DFT results

When trigonal (H3O)2SnCl6 (space group P321, no. 150) is calculated with r2SCAN+rVV10, the main component V_zz of the chlorine EFG tensor is 15.67 10²¹ V/m², the Cl quadrupolar asymmetry parameter η_Q is 0.56, the chlorine-35 nuclear quadrupole resonance (NQR) frequency is 16.26 MHz and the ³⁵Cl NQCC is 30.96 MHz.
We ran r2SCAN+D4 on monoclinic Se2Cl2 (space group P21/c, no. 14) and found that its main component V_zz of the chlorine EFG tensor is 31.37 10²¹ V/m², its Cl quadrupolar asymmetry parameter η_Q is 0.04, its chlorine-35 nuclear quadrupole resonance (NQR) frequency is 31.00 MHz and its ³⁵Cl NQCC is 61.97 MHz.
When cubic PtGa2Cl6 (space group Fm-3m, no. 225) is calculated with r2SCAN, the main component V_zz of the chlorine EFG tensor is 25.45 10²¹ V/m², the Cl quadrupolar asymmetry parameter η_Q is 0.00, the chlorine-35 nuclear quadrupole resonance (NQR) frequency is 25.14 MHz and the ³⁵Cl NQCC is 50.28 MHz.
We ran r2SCAN+D4 on tetragonal GaPCl8 (space group P-4m2, no. 115) and found that its main component V_zz of the chlorine EFG tensor is 32.51 10²¹ V/m², its Cl quadrupolar asymmetry parameter η_Q is 0.03, its chlorine-35 nuclear quadrupole resonance (NQR) frequency is 32.11 MHz and its ³⁵Cl NQCC is 64.22 MHz.
When monoclinic S3Cl2 (space group C2/c, no. 15) is calculated with r2SCAN+rVV10, the main component V_zz of the chlorine EFG tensor is 37.97 10²¹ V/m², the Cl quadrupolar asymmetry parameter η_Q is 0.09, the chlorine-35 nuclear quadrupole resonance (NQR) frequency is 37.56 MHz and the ³⁵Cl NQCC is 75.02 MHz.
We ran r2SCAN on monoclinic (SCl2)(I2) (space group P2/c, no. 13) and found that its main component V_zz of the chlorine EFG tensor is 41.18 10²¹ V/m², its Cl quadrupolar asymmetry parameter η_Q is 0.19, its chlorine-35 nuclear quadrupole resonance (NQR) frequency is 40.93 MHz and its ³⁵Cl NQCC is 81.36 MHz.
When GaHCl2 (space group C2/c) is calculated with r2SCAN+D4, the main component V_zz of the chlorine EFG tensor is 17.52 10²¹ V/m², the Cl quadrupolar asymmetry parameter η_Q is 0.16, the chlorine-35 nuclear quadrupole resonance (NQR) frequency is 17.38 MHz and the ³⁵Cl NQCC is 34.62 MHz.
We ran r2SCAN+rVV10 on orthorhombic SCl2 (space group Aea2, no. 41) and found that its main component V_zz of the chlorine EFG tensor is 38.64 10²¹ V/m², its Cl quadrupolar asymmetry parameter η_Q is 0.17, its chlorine-35 nuclear quadrupole resonance (NQR) frequency is 38.34 MHz and its ³⁵Cl NQCC is 76.32 MHz.
When monoclinic CeCl2F6 (space group C2, no. 5) is calculated with r2SCAN+rVV10, the main component V_zz of the chlorine EFG tensor is 75.23 10²¹ V/m², the Cl quadrupolar asymmetry parameter η_Q is 0.02, the chlorine-35 nuclear quadrupole resonance (NQR) frequency is 74.31 MHz and the ³⁵Cl NQCC is 148.61 MHz.
We ran r2SCAN on monoclinic NO2Cl (space group P21, no. 4) and found that its main component V_zz of the chlorine EFG tensor is 42.83 10²¹ V/m², its Cl quadrupolar asymmetry parameter η_Q is 0.12, its chlorine-35 nuclear quadrupole resonance (NQR) frequency is 42.40 MHz and its ³⁵Cl NQCC is 84.60 MHz.
When triclinic GeBr5Cl (space group P1, no. 1) (element: Cl) is calculated with r2SCAN+rVV10, the main component V_zz of the chlorine EFG tensor is 49.04 10²¹ V/m², the Cl quadrupolar asymmetry parameter η_Q is 0.02, the ³⁵Cl NQCC is 96.87 MHz and the chlorine-35 nuclear quadrupole resonance (NQR) frequency is 48.44 MHz.
When rhombohedral AlSCl7 (space group R3m, no. 160) is calculated with r2SCAN+D4, the main component V_zz of the chlorine EFG tensor is 40.78 10²¹ V/m², the Cl quadrupolar asymmetry parameter η_Q is 0.02, the chlorine-35 nuclear quadrupole resonance (NQR) frequency is 40.28 MHz and the ³⁵Cl NQCC is 80.56 MHz.